Compound & Symmetry & Theory & Result \\
\hline
CuRu2(P2O7)2 & P-1 & r2SCAN & electron occupation of the 2p subshell per oxygen atom 4.8; centroid of the occupied O 2p PDOS (EF = 0) -5.27 eV \\
Ag2ScSn3Te6 & C2/m & r2SCAN+rVV10 & electron occupation of the 5p subshell per tin atom 2.0; electron occupation of the 5s subshell per tellurium atom 1.8; centroid of the occupied Te 5s PDOS (EF = 0) -11.40 eV; electron occupation of the 5p subshell per tellurium atom 4.5; centroid of the occupied Te 5p PDOS (EF = 0) -2.87 eV \\